DFT results

* tetragonal ZrTaSi2As2 [P4mm, no. 99]: DFT-r2SCAN Zr 4d partial density of states at the Fermi level per eV per Zr atom 0.41, Ta 5d partial density of states at the Fermi level per eV per Ta atom 0.37, Si 3p partial density of states at the Fermi level per eV per Si atom 0.11, As 4s partial density of states at the Fermi level per eV per As atom 0.018, As 4p partial density of states at the Fermi level per eV per As atom 0.16
* Y6AuZn2 [Immm]: DFT-r2SCAN Y 4d partial density of states at the Fermi level per eV per Y atom 0.94, Au 5d partial density of states at the Fermi level per eV per Au atom 0.099, Zn 3d partial density of states at the Fermi level per eV per Zn atom 0.014
* tetragonal HfFeGe2 [P4/nmm, no. 129]: DFT-r2SCAN Hf 5d partial density of states at the Fermi level per eV per Hf atom 0.50, Fe 3d partial density of states at the Fermi level per eV per Fe atom 0.50, Ge 4s partial density of states at the Fermi level per eV per Ge atom 0.015, Ge 4p partial density of states at the Fermi level per eV per Ge atom 0.21
* orthorhombic ScHf2Zr [Imm2, no. 44]: DFT-r2SCAN Sc 3d partial density of states at the Fermi level per eV per Sc atom 0.53, Hf 5d partial density of states at the Fermi level per eV per Hf atom 0.62, Zr 4d partial density of states at the Fermi level per eV per Zr atom 0.47
* Y2ScPdGa3Ge2 [Amm2]: DFT-r2SCAN Y 4d partial density of states at the Fermi level per eV per Y atom 0.58, Sc 3d partial density of states at the Fermi level per eV per Sc atom 0.71, Pd 4d partial density of states at the Fermi level per eV per Pd atom 0.28, Ga 4s partial density of states at the Fermi level per eV per Ga atom 0.078, Ga 4p partial density of states at the Fermi level per eV per Ga atom 0.25, Ge 4s partial density of states at the Fermi level per eV per Ge atom 0.044
* Sr2Al3Sn [R-3m]: DFT-r2SCAN Sr 4d partial density of states at the Fermi level per eV per Sr atom 0.38, Al 3p partial density of states at the Fermi level per eV per Al atom 0.35, Sn 5s partial density of states at the Fermi level per eV per Sn atom 0.020, Sn 5p partial density of states at the Fermi level per eV per Sn atom 0.33
* hexagonal Zr3AsP2 [P63/mmc, no. 194]: DFT-r2SCAN Zr 4d partial density of states at the Fermi level per eV per Zr atom 0.76, As 4s partial density of states at the Fermi level per eV per As atom 0.008, As 4p partial density of states at the Fermi level per eV per As atom 0.13, P 3p partial density of states at the Fermi level per eV per P atom 0.14
* hexagonal ordered Rb0.5Na0.5Hg2 [P6/mmm, no. 191]: DFT-r2SCAN Hg 5d partial density of states at the Fermi level per eV per Hg atom 0.005
* tetragonal Y2AuGa8 [P4/mmm, no. 123]: DFT-r2SCAN Y 4d partial density of states at the Fermi level per eV per Y atom 0.41, Au 5d partial density of states at the Fermi level per eV per Au atom 0.11, Ga 4s partial density of states at the Fermi level per eV per Ga atom 0.091, Ga 4p partial density of states at the Fermi level per eV per Ga atom 0.24
* Ba2CuTaS5 [Cmc21]: DFT-r2SCAN Ba 5d partial density of states at the Fermi level per eV per Ba atom 0.017, Cu 3d partial density of states at the Fermi level per eV per Cu atom 0.18, Ta 5d partial density of states at the Fermi level per eV per Ta atom 0.24, S 3p partial density of states at the Fermi level per eV per S atom 0.083
* WCoRu2 [P4/mmm]: DFT-r2SCAN W 5d partial density of states at the Fermi level per eV per W atom 0.26, Co 3d partial density of states at the Fermi level per eV per Co atom 1.04, Ru 4d partial density of states at the Fermi level per eV per Ru atom 0.75
* Y2AgIn2 [P4/mbm]: DFT-r2SCAN Y 4d partial density of states at the Fermi level per eV per Y atom 1.02, Ag 4d partial density of states at the Fermi level per eV per Ag atom 0.066, In 5s partial density of states at the Fermi level per eV per In atom 0.025, In 5p partial density of states at the Fermi level per eV per In atom 0.36